We ran r2SCAN on CuAuPt2 (11-20) (No. 194) (6.9 Å slab) and found that its surface energy is 1.75 J/m2.
When LuH2Br (No. 166) is calculated with rev-vdW-DF2, the calculated smallest direct gap is 1.760 eV.